YNi on GaP(110) was studied in r²SCAN with HSE06 band edges (remark: this method failed its lab check), where its n-type barrier height equals 1.38 eV and its p-type barrier height equals 0.86 eV.
Within r²SCAN+rVV10 with HSE06 band edges, NiAl(110) on a SnSe(100) (Pnma) substrate (remark: this method failed a lab check: a barrier's change between two metals on one substrate) is found to have an n-type barrier height of 0.50 eV and a p-type barrier height of 0.48 eV.